Computed values

According to DFT-r2SCAN, SnMg<sub>4</sub>O<sub>5</sub> in I4/mmm, tetragonal has a crystal density of 4.378 g/cc, a ⟨d<sub>NN</sub>⟩ of 2.072 Å, an a of 3.161 Å, a c-axis lattice parameter of 22.47 Å and an average nearest-neighbor distance at the 6-coordinate Sn site of 2.350 Å.